We ran r²SCAN+rVV10 on Se5S (P2/c) (temperature: 300) and found that its r2SCAN Boltzmann-transport lattice thermal conductivity κl along the best-conducting direction at 300 K is 1.69 W/m·K, its directionally averaged lattice thermal conductivity κl at 300 K for a monoisotopic composition (Peierls–Boltzmann equation, r2SCAN) is 0.86 W/m·K, its four-phonon contribution to the total scattering rate of heat-carrying phonons at 300 K (BTE, r2SCAN) is 22.0 %, its phonon mean free path at 50% cumulative lattice thermal conductivity at 300 K (BTE, r2SCAN) is 3.4 nm, its lattice contribution to the thermal conductivity along a at 300 K (Boltzmann transport, r2SCAN functional) is 1.69 W/m·K and its κ_lat,b (300 K, BTE, r2SCAN) is 0.51 W/m·K. We ran Slack's formula on r²SCAN+rVV10's elastic constants on CdAl2SiN4 (Pmn21) and found that its Slack-model lattice thermal conductivity κL at 300 K is 18.0 W/m·K. We ran r2SCAN meta-GGA on MgZnSiO4 (R3) and found that its net magnetization is 0.00 Bohr magnetons per atom. When PrB2C2 (P4/mbm) is calculated with r2SCAN meta-GGA, the ρ is 5.48 g cm⁻³, the energy relative to competing phases is -97 meV atom⁻¹ and the total density of states (TDOS) at EF is 0.19 per eV per atom.